Calculated properties

quartz-type germania, yttrium–vacancy complex ($\mathrm{Y_{Ge}}$–$\mathrm{Va_{O}}$), charge 0, spin 1/2, about C1 symmetry, nucleus: O with 2 Ge at 1.74 to 1.76 Å, 3.36 Å from the atom with the most spin by HSE (remark: this charge is never the stable one) -> net p spin on the atom (in its PAW sphere) 0.010 electrons
HZO (Pc, No. 7), manganese-for-hafnium substitution, polar orthorhombic phase, Hf and Zr in alternate (001) planes, charge 0, spin 3/2, about C1 symmetry, nucleus: O with 1 Mn at 2.05 Å, 2 Zr at 2.15 to 2.41 Å and 1 Hf at 2.29 Å, 2.05 Å from the atom with the most spin by HSE -> net p spin on the atom (in its PAW sphere) -0.029 electrons